Compound & Symmetry & Case & Theory & Remark & Result \\
\hline
ordered GeSe0.25S0.75 & #2 & Pd_Ge, ordered alloy, Wyckoff position 2i with 2 S and 1 Se neighbors at an average distance of 2.48 Å & DD-RSH-CAM & - & nearest-neighbor Pd-S distance (charge state 0) 2.34 Å; displacement of Pd from the lattice site in charge state 0 0.83 Å; nearest-neighbor Pd-S distance (charge state -1) 2.46 Å; displacement of Pd from the lattice site in charge state -1 0.87 Å; nearest-neighbor Pd-S distance (charge state -2) 2.37 Å; displacement of Pd from the lattice site in charge state -2 1.27 Å \\
ordered GeSe0.75S0.25 & #2 & Pd_Ge, ordered alloy, Wyckoff position 2i with 1 S and 2 Se neighbors at an average distance of 2.53 Å & DD-RSH-CAM & this charge state isn't settled & nearest-neighbor Pd-S distance (charge state +1) 2.51 Å; displacement of Pd from the lattice site in charge state +1 0.84 Å; nearest-neighbor Pd-Se distance (charge state 0) 2.44 Å; displacement of Pd from the lattice site in charge state 0 1.29 Å; nearest-neighbor Pd-S distance (charge state -1) 2.50 Å; displacement of Pd from the lattice site in charge state -1 1.27 Å \\